DFT results

| Compound | System | Theory | Remark | ΔV_vac relative to the unmodified surface, referenced to the bulk-like potential in the slab interior [eV] |
|---|---|---|---|---|
| anatase TiO₂(001) with 4.7 terminal OH nm⁻², after Cl substitution of 1.6 OH nm⁻² | 1.28 nm² slab cell | RPBE//r²SCAN+rVV10 | - | 0.48 |
| a rearranged form of fluorinated wurtzite ZnO(10-10), with F, after replacing 2.2 O per nm² by 2 F each | 1.34 nm² cell | RPBE//r²SCAN+rVV10 | a rebuilt layer, which a real surface needn't reach | 0.12 |